Calculated properties

SrLa2IrO6 (P21/c) by DFT-r2SCAN → mean Bader basin volume (La) 18.8 Å³, mean Bader basin volume (Sr) 15.3 Å³, mean Bader basin volume (Ir) 12.3 Å³, mean Bader basin volume (O) 13.5 Å³
Bi₄Au₅ (I4/mmm) by DFT-r2SCAN → mean Bader basin volume (Au) 22.2 Å³, mean Bader basin volume (Bi) 25.4 Å³
EuMnOSe (Cmc21) by DFT-r2SCAN → mean Bader basin volume (Eu) 20.0 Å³, mean Bader basin volume (Mn) 13.9 Å³, mean Bader basin volume (O) 15.5 Å³, mean Bader basin volume (Se) 34.2 Å³
Al₂Fe (Pnma) by DFT-r2SCAN → mean Bader basin volume (Fe) 21.2 Å³, mean Bader basin volume (Al) 9.2 Å³
TaK₂CsTe₄ (I-42m) by r2SCAN+rVV10 → mean Bader basin volume (Cs) 39.2 Å³, mean Bader basin volume (K) 24.2 Å³, mean Bader basin volume (Ta) 18.9 Å³, mean Bader basin volume (Te) 55.0 Å³
YbAgSb (Pnma) by DFT-r2SCAN → mean Bader basin volume (Yb) 17.9 Å³, mean Bader basin volume (Ag) 22.2 Å³, mean Bader basin volume (Sb) 32.9 Å³
ScLa₂S₃ (P-3m1) by DFT-r2SCAN → mean Bader basin volume (La) 22.4 Å³, mean Bader basin volume (Sc) 11.4 Å³, mean Bader basin volume (S) 26.7 Å³
La₂GeS₅ (P2₁/c) by r2SCAN+rVV10 → mean Bader basin volume (La) 21.3 Å³, mean Bader basin volume (Ge) 13.1 Å³, mean Bader basin volume (S) 29.8 Å³